First-principles data

- quartz (silica) (space group No. 154), Bi<sub>Si</sub> defect, q = 0, S = 1/2, approximately C1 symmetry: PBEsol on HSE06 geometries total spin population on the Bi atoms 0.22 electrons, total spin population on the O atoms 0.77 electrons, total spin population on the Si atoms 0.02 electrons